Computed values

Task: estimate the r2SCAN meta-GGA result for Sc$_{6}$NiIn$_{2}$ (P-62m).
Answer: saturation magnetisation μ_0M_s 0.19 T and electron spin polarisation at ε$_{F}$ 69 %

Q: What does r2SCAN+U give for Rb$_{3}$HgNi$_{2}$F$_{9}$ (P-3m1)?
A: The electron occupation of the 2p subshell per fluorine atom is 5.8 and the mean energy of the filled fluorine 2p states measured from the valence band edge is -2.39 eV.

Task: estimate the r2SCAN meta-GGA result for V4InAlN2 (P-6m2).
Answer: 3d-projected local density of states at the Fermi level per eV per vanadium atom 0.94, 5s-projected local density of states at the Fermi level per eV per indium atom 0.015, 5p-projected local density of states at the Fermi level per eV per indium atom 0.071, 3p-projected local density of states at the Fermi level per eV per aluminum atom 0.098 and 2p-projected local density of states at the Fermi level per eV per nitrogen atom 0.073

Task: estimate the r2SCAN+rVV10 result for NaLiPuCl$_{6}$ (P-31c).
Answer: C$_{11}$ 40.1 GPa, C$_{12}$ 18.0 GPa, C$_{13}$ 14.6 GPa, C$_{33}$ 30.4 GPa, C$_{44}$ 11.5 GPa and C$_{15}$ 2.7 GPa

Q: What does r2SCAN meta-GGA give for SrMoON$_{2}$ (Pmc2$_{1}$)?
A: The shortest Mo–N bond length is 1.75 Å, the shortest Mo–O bond length is 1.90 Å and the shortest Sr–N bond length is 2.58 Å.

Q: What does r2SCAN+rVV10 shifted to the HSE06 gap give for Tl2Sc2SnSe6 (C2/m)?
A: The long-wavelength limit of the optical refractive index n$_{∞}$ is 2.97, the clamped-ion dielectric permittivity ε(∞) is 8.82, the real refractive index (589 nm) is 3.10, the Δn (long-wavelength limit) is 0.089, the 589 nm birefringence is 0.473 and the E$_{onset}$ (direct absorption, α = 1/μm) is 1.37 eV.

Task: estimate the r2SCAN shifted to the HSE06 gap result for NaGeSbO$_{5}$ (Pna2$_{1}$).
Answer: long-wavelength limit of the optical refractive index n$_{∞}$ 1.69, clamped-ion dielectric permittivity ε(∞) 2.87, real refractive index (589 nm) 1.72, Δn (long-wavelength limit) 0.005, 589 nm birefringence 0.006 and Abbe number 43

Task: estimate the r2SCAN meta-GGA result for YInGa$_{2}$ (P4/mmm).
Answer: formation enthalpy -0.51 eV atom⁻¹

Q: What does r2SCAN meta-GGA give for SrAu$_{4}$Ga$_{4}$ (P4$_{2}$/nmc)?
A: The V$_{zz}$ at the Sr nucleus is -4.19 ×10²¹ V/m², the EFG asymmetry parameter η at the Sr site is 0.00, the magnitude of the Sr quadrupole coupling constant is 30.9 MHz, the Sr NQR frequency ν$_{NQR}$ (highest line) is 5.15 MHz, the V$_{zz}$ at the Ga nucleus is 2.16 ×10²¹ V/m² and the EFG asymmetry parameter η at the Ga site is 0.38.

Q: What does r2SCAN+U give for BaSr2CrO5 (I4/mcm)?
A: The rigidity modulus is 51.9 GPa, the tensile modulus is 130 GPa, the ν is 0.25, the density is 5.30 g/cc, the bulk modulus B is 86.6 GPa and the elastic anisotropy index Aᵁ is 0.14.

Task: estimate the r2SCAN+U result for FePdSbO$_{6}$ (P-31c).
Answer: ⟨μ$_{spin}$(Fe)⟩ including induced moments 5 Bohr magnetons

Q: What does r2SCAN meta-GGA give for Y$_{2}$Cu$_{15}$Al$_{2}$ (R-3m)?
A: The bandwidth of hyperbolic dispersion is 0.00 eV and the ⟨ε$_{2}$^inter⟩ (800–2500 nm) is 52.

Q: What does r2SCAN meta-GGA give for K$_{2}$Ca$_{6}$Si$_{4}$O$_{15}$ (P2/c)?
A: The cell volume per atom is 13.0 Å³/atom.

Q: What does r2SCAN meta-GGA give for SrMg6Cu6 (Immm)?
A: The absorption cross section per particle volume (C$_{abs}$/V) for a small sphere immersed in water, 400 to 700 nm is 26 μm²/μm³ and the absorption cross section per particle volume (C$_{abs}$/V) for a small sphere immersed in water, 700 to 1350 nm is 1.6 μm²/μm³.

Task: estimate the r2SCAN meta-GGA result for La2Au4Ga3Sn (P-4m2).
Answer: density of states at the Fermi energy including spin-orbit interaction 0.43 per eV per atom

Task: estimate the r2SCAN+rVV10 result for SnS (Amm2).
Answer: C$_{11}$ 84.3 GPa, C$_{12}$ 9.2 GPa, C$_{13}$ 25.8 GPa, C$_{22}$ 53.0 GPa, C$_{23}$ 7.9 GPa and C$_{33}$ 32.3 GPa

Task: estimate the r2SCAN meta-GGA result for Sc$_{2}$(SeO$_{4}$)$_{3}$ (P2$_{1}$/c).
Answer: C$_{44}$ 23.9 GPa, C$_{55}$ 26.3 GPa, C$_{66}$ 40.3 GPa, C$_{15}$ 5.2 GPa, C$_{25}$ 4.3 GPa and C$_{35}$ 5.7 GPa

Task: estimate the r2SCAN meta-GGA result for IrAl$_{6}$Si$_{2}$ (P-62m).
Answer: 5d-projected local density of states at the Fermi level per eV per iridium atom 0.11, 3p-projected local density of states at the Fermi level per eV per aluminum atom 0.11 and 3p-projected local density of states at the Fermi level per eV per silicon atom 0.13

Task: estimate the r2SCAN+U result for BiCrSbO$_{6}$ (P4$_{2}$nm).
Answer: average electron effective mass 0.62 m0

Task: estimate the r2SCAN meta-GGA result for La2Ni3CuSb4 (P-4m2).
Answer: density 8.12 g/cc

Task: estimate the r2SCAN meta-GGA result for Ca$_{2}$Ir$_{4}$GaGe$_{3}$ (P-4m2).
Answer: density of states at the Fermi energy including spin-orbit interaction 0.40 per eV per atom

Task: estimate the r2SCAN meta-GGA result for Ca$_{2}$MgPd$_{4}$Sb$_{3}$ (P-4m2).
Answer: bare intraband plasma frequency ħω_p 4.15 eV, minimum Drude plasma frequency over polarization directions 3.99 eV, first (lowest) plasmon energy 13.29 eV, localized surface plasmon resonance quality factor −ε$_{1}$/ε$_{2}$ at 633 nm 0.60, solar absorptance of an opaque sample 43 % and T$_{lum}$ (film thickness 10 nm) 50 %

Task: estimate the r2SCAN meta-GGA result for SrCa$_{6}$Mg$_{5}$ (Cmmm).
Answer: V$_{zz}$ at the Sr nucleus -0.69 ×10²¹ V/m², EFG asymmetry parameter η at the Sr site 0.52, magnitude of the Sr quadrupole coupling constant 5.11 MHz and Sr NQR frequency ν$_{NQR}$ (highest line) 0.833 MHz

Task: estimate the r2SCAN meta-GGA result for Ca$_{2}$Sn (dicalcium stannide) (P6$_{3}$/mmc).
Answer: 3d-projected local density of states at the Fermi level per eV per calcium atom 0.088, 5s-projected local density of states at the Fermi level per eV per tin atom 0.001 and 5p-projected local density of states at the Fermi level per eV per tin atom 0.047

Q: What does r2SCAN meta-GGA give for Zr$_{8}$Fe$_{2}$Zn (C2/m)?
A: The average QTAIM atomic volume of Zr is 19.0 Å^3, the average QTAIM atomic volume of Fe is 21.7 Å^3 and the average QTAIM atomic volume of Zn is 25.1 Å^3.

Q: What does r2SCAN meta-GGA give for HgMoO$_{4}$ (mercuric molybdate) (C2/c)?
A: The m$_{e}$* at 16° from a is 0.38 m0, the electron effective mass along the b axis is 1.9 m0 and the electron mass 16° off the ab-plane normal is 2.7 m0.

Q: What does r2SCAN meta-GGA give for ordered Hf$_{0.8}$Zr$_{0.2}$Ru (P4/mmm)?
A: The mean Bader charge on hafnium atoms is 1.58 e, the mean Bader charge on zirconium atoms is 1.56 e and the mean Bader charge on ruthenium atoms is -1.58 e.

Q: What does r2SCAN+U give for Sr2Fe2O5 (Fmmm)?
A: The electron effective mass along c is 1.5 m0, the electron effective mass m$_{e}$* along the a direction is 2.4 m0 and the electron effective mass along the b axis is 3.5 m0.

Q: What does r2SCAN meta-GGA give for Y4InN2S (P-6m2)?
A: The cell volume per atom is 19.6 Å³/atom.

Q: What does r2SCAN meta-GGA give for Cu$_{4}$AuGa (Pmmn)?
A: The mean Bader charge on copper atoms is 0.07 e, the mean Bader charge on gold atoms is -0.67 e and the mean Bader charge on gallium atoms is 0.37 e.

Q: What does r2SCAN meta-GGA give for Pt$_{2}$TaGa (P4/mmm)?
A: The ρ × λ (worst axis) is 9.35 ×10⁻¹⁶ Ω m².

Task: estimate the r2SCAN+rVV10 result for KBr$_{2}$F$_{8}$ (C2/m).
Answer: formation enthalpy -1.37 eV atom⁻¹